DFT results

Task: estimate the r2SCAN+U result for triclinic CaBi6V4O20 (P-1).
Answer: modulus of rigidity 31 GPa and Young's modulus 78 GPa

Q: What does r²SCAN give for orthorhombic TiMo2Si6 (C222)?
A: The modulus of rigidity is 156 GPa and the Young's modulus is 370 GPa.

Task: estimate the r2SCAN+rVV10 result for hexagonal Bi2Ta3S6 (P63/mcm).
Answer: modulus of rigidity 28 GPa and Young's modulus 75 GPa

Task: estimate the r2SCAN+rVV10 result for tetragonal In2BiSe (P4/mmm).
Answer: modulus of rigidity 27 GPa and Young's modulus 71 GPa

Q: What does r²SCAN give for triclinic Rb2Ga2B2P4O16(OH)2 (P-1)?
A: The modulus of rigidity is 45 GPa and the Young's modulus is 112 GPa.

Q: What does r²SCAN give for Cr5N6 (P63/mcm)?
A: The modulus of rigidity is 186 GPa and the Young's modulus is 449 GPa.

Q: What does r²SCAN give for rhombohedral Li4Pd3Ga (R3m)?
A: The modulus of rigidity is 24 GPa and the Young's modulus is 66 GPa.

Task: estimate the r2SCAN+rVV10 result for V3C2 (Cmcm).
Answer: modulus of rigidity 177 GPa and Young's modulus 442 GPa

Task: estimate the r2SCAN+rVV10 result for Cs4CdAs14 (P21/c).
Answer: modulus of rigidity 6 GPa and Young's modulus 17 GPa

Task: estimate the r²SCAN result for tetragonal ScCoSi (P4/nmm).
Answer: modulus of rigidity 81 GPa and Young's modulus 198 GPa

Q: What does r2SCAN+rVV10 give for monoclinic Sn5Se4 (P21/c)?
A: The modulus of rigidity is 11 GPa and the Young's modulus is 29 GPa.

Q: What does r2SCAN+rVV10 give for scheelite ScVO4?
A: The modulus of rigidity is 52 GPa and the Young's modulus is 142 GPa.

Q: What does r2SCAN+rVV10 give for monoclinic ordered Hf0.5Ti0.5Se2 (P2/m)?
A: The modulus of rigidity is 25 GPa and the Young's modulus is 62 GPa.

Q: What does r2SCAN+rVV10 give for CuAu-ordered CuInS2?
A: The modulus of rigidity is 26 GPa and the Young's modulus is 71 GPa.

Q: What does r²SCAN give for monoclinic NiPtSi2 (P21/m)?
A: The modulus of rigidity is 86 GPa and the Young's modulus is 225 GPa.

Q: What does r²SCAN give for LiPdSn2 (R3m)?
A: The modulus of rigidity is 24 GPa and the Young's modulus is 63 GPa.

Task: estimate the r²SCAN result for Ti4AlSiN2 (P-6m2).
Answer: modulus of rigidity 127 GPa and Young's modulus 307 GPa

Q: What does r2SCAN+D4 give for rhombohedral SbAsTeSe2 (R3m)?
A: The modulus of rigidity is 22 GPa and the Young's modulus is 54 GPa.

Q: What does r²SCAN give for orthorhombic TaCo6Al5 (Cmmm)?
A: The modulus of rigidity is 118 GPa and the Young's modulus is 292 GPa.

Task: estimate the r2SCAN+rVV10 result for hexagonal Y5Pb3 (P63/mcm).
Answer: modulus of rigidity 46 GPa and Young's modulus 111 GPa

Task: estimate the r²SCAN result for rhombohedral ordered Zr0.25Ti0.75N (R-3m).
Answer: modulus of rigidity 182 GPa and Young's modulus 450 GPa

Task: estimate the r²SCAN result for orthorhombic LaAg4Ga2 (Cmmm).
Answer: modulus of rigidity 31 GPa and Young's modulus 83 GPa

Q: What does r2SCAN+rVV10 give for Ac(CN2)Cl (P21/m)?
A: The modulus of rigidity is 37 GPa and the Young's modulus is 97 GPa.

Task: estimate the r²SCAN result for orthorhombic Ta5Au (Cmmm).
Answer: modulus of rigidity 61 GPa and Young's modulus 167 GPa

Experiment gives Mg2GeO4 (Fd-3m) a shear modulus of 110 GPa (spinel, single crystal, 298 K).
Task: estimate the r2SCAN+rVV10 result for Mg2GeO4 (Fd-3m).
Answer: modulus of rigidity 110 GPa and Young's modulus 274 GPa

Q: What does r²SCAN give for hexagonal BiGaO2 (P63/mmc)?
A: The modulus of rigidity is 44 GPa and the Young's modulus is 119 GPa.

Task: estimate the r²SCAN result for trigonal YCu2P2 (P-3m1).
Answer: modulus of rigidity 47 GPa and Young's modulus 123 GPa

Task: estimate the r²SCAN result for tetragonal Cu6SnWS8 (P-4m2).
Answer: modulus of rigidity 26 GPa and Young's modulus 70 GPa

Task: estimate the r²SCAN result for orthorhombic Zr2AlSi (Amm2).
Answer: modulus of rigidity 80 GPa and Young's modulus 200 GPa

Q: What does r²SCAN give for rhombohedral CaMgTi2O6 (R3)?
A: The modulus of rigidity is 79 GPa and the Young's modulus is 202 GPa.

Q: What does r²SCAN give for CuAg5 (P4/mmm)?
A: The modulus of rigidity is 31 GPa and the Young's modulus is 84 GPa.

Task: estimate the r2SCAN+rVV10 result for YTe3 (Cmcm).
Answer: modulus of rigidity 25 GPa and Young's modulus 64 GPa